First-principles data

formula, space group, system, theory, longest distance from Sn to its first shell of neighbours [Å], strain normal to the (100) plane [%]
Au3AgSn3, "Cm, No. 8", -0.5% (100) biaxial strain, r2SCAN, 3.196, 0.677